DFT results

| Formula | Space group | Theory | Crystal density [g/cm3] | Signed distance to the hull of all other phases (positive above) [meV/atom] | E_coh per atom [eV atom⁻¹] |
|---|---|---|---|---|---|
| KBS₂ | R3̄c | r2SCAN meta-GGA | 1.90 | -52 | 4.25 |